Computed values

Formula  Space group  Theory  Remark  Result
ordered Mg<sub>0.5</sub>Hg<sub>0.5</sub>Te (01-15) surface  R3m  r²SCAN+rVV10  may be polar  surface energy 0.44 J/m²
AgBS<sub>2</sub>  I-42d  r²SCAN+rVV10  -  density 4.76 g/cm³; cohesive energy 4.25 eV/atom